DFT results

When the Rb2PdH2(001) surface in I4/mmm, #139 (12.7 Å slab) is calculated with optPBE-vdW, the electron affinity is 1.47 eV.
When the (11-20) surface of CsRbO in R3m (8.2 Å film) is calculated with DFT-LDA, the electron affinity is 1.74 eV.
We ran SOGGA on the (110) surface of Cu2HfS3 in C2/m (3.6 Å film) and found that its electron affinity is 4.25 eV.
We ran v2-sregTM on a (100) thin film of SrInAlTe4 (~12 Å thick, indexed on the ordered crystal's axes, outermost Te replaced by S) and found that its electron affinity is 4.01 eV.
When a sheet of In5GaTeSe5 in Cm (2 layers) is calculated with TASK (remark: doubtful), the electron affinity is 3.71 eV.
We ran DFT-LDA on the Pb4SnSTe4(010) surface in Cm, #8 (9.1 Å slab) and found that its electron affinity is 4.15 eV.
When the RbSbO2(001) surface in C2/c, #15 (4.7 Å slab) is calculated with GGA-PBEsol, the electron affinity is 2.02 eV.
When a freestanding sheet of ordered Sn0.5Ge0.5Te in Pmc21, #26 (number of layers: 1) is calculated with r²SCAN+rVV10 (remark: doubtful), the electron affinity is 3.19 eV.
When the K2CdO2(010) surface in Pbcn, #60 (6.1 Å slab) is calculated with HISS (remark: doubtful: the cells may differ in a second way, such as a distortion that only some of them made, so their differences needn't come from the stated change), the electron affinity is 1.55 eV.
We ran GGA-PBEsol on the (100) surface of SrTe2 in I4/mcm (10.4 Å film) and found that its electron affinity is 3.70 eV.
When the (10-10) surface of Cs3AuO in P63/mmc (6.7 Å film) is calculated with HSE06 hybrid DFT, the electron affinity is 1.18 eV.
When the InRhO3 perovskite(001) surface (7.9 Å slab) is calculated with HSE03, the electron affinity is 4.17 eV.